* In2Zr, (001) thin film, ca. 14 Å thick: TM density of electronic states g(E) within roughly 0.2 eV on either side of the Fermi level 0.396 states/eV per atom
* In2CuNi2 (P-3m1), cobalt replacing copper (Co_Cu), on 1 of 6 sublattice sites: HISS density of electronic states g(E) within roughly 0.4 eV on either side of the Fermi level 0.350 states/eV per atom, spin polarization near the Fermi level -6.23 %, largest local magnetic moment (spin contribution) 2.073 Bohr magnetons
* Al2MnWO8 (Cmmm), Mg substituting for Al, 1 in 4: HISS calculated maximum bandgap in the neighbourhood of the Fermi energy 1.252 eV, calculated HOMO-LUMO gap 0.592 eV, total magnetization of the cell 5 Bohr magnetons, largest local magnetic moment (spin contribution) 2.768 Bohr magnetons
* (110) Al2ZnNi3 surface (P4/mmm), 8.1 Å thick layer: DFT-PBEsol work function φ 4.8 eV
* Al6PtSr (P4/mmm), neutral strontium monovacancy (V_Sr), 32-atom cell, chemical potentials of the pure elements: SevenNet-l3i5 (machine-learned potential) formation energy 2.1 eV
* Zn7Al (C2/m), neutral H interstitial, 32-atom cell: DFT (r2SCAN) (remark: doubtful) density of electronic states g(E) within roughly 0.4 eV on either side of the Fermi level 0.296 states/eV per atom
* cubic Yb4As3, neutral interstitial nitrogen (N_i), 28 atoms per supercell: DFT-PBEsol density of electronic states g(E) within roughly 0.4 eV on either side of the Fermi level 0.474 states/eV per atom
* GaInSSe2 (R3m), 2D form, number of layers: 1: rev-vdW-DF2 calculated smallest valence-to-conduction band gap at the same k-point 0.441 eV
* Mg3ZrIr4 (P4/mmm), neutral Zr vacancy, 32-atom cell, from the pure elements: DFT (r2SCAN) formation energy 6.4 eV
* AlZn3Y4 (Pmmm), calcium replacing yttrium (Ca_Y) (next to 2 Al and 6 Zn), on 1 of 16 sublattice sites: DFT (r2SCAN) unit-cell parameter a 3.573 Å, lattice parameter b 5.071 Å, c-axis lattice parameter 10.14 Å, mean dopant–neighbour distance over the 8 closest atoms 3.174 Å, volumetric strain based on volume per atom 0.333 %
* (001) NiTaB surface (Cmcm), 4.6 Å thick layer: WC (remark: doubtful: it includes the strain energy of another functional's geometry) γ_surf 3.4 J/m^2
* Sn2Ca3BaSb4 (C2): PET-MAD-S 1.6 (machine-learned potential) compression modulus 40 GPa
* (0001) Sc3YMg3 surface (P63/m), 7.8 Å thick layer: hybrid DFT (HSE06) density of electronic states g(E) within roughly 0.2 eV on either side of the Fermi level 1.260 states/eV per atom
* NiAs-type NbS (P63/mmc), (10-10) surface, 8.5 Å film: HSE12s (remark: doubtful: it includes the strain energy of another functional's geometry) γ_surf 1.0 J/m^2
* PtY2Si3 (P6/mmm), nickel replacing platinum (Ni_Pt), on 1 of 4 sublattice sites: r2SCAN+rVV10 energy of substitution 1.1 eV
* Al4In4As5Sb3 (Cm), neutral antimony antisite on the indium site (Sb_In) (site 3 of 4), 32-atom cell, chemical potentials of the pure elements: r2SCAN+D4+SOC (remark: doubtful: it includes the strain energy of another functional's geometry) formation energy 2.0 eV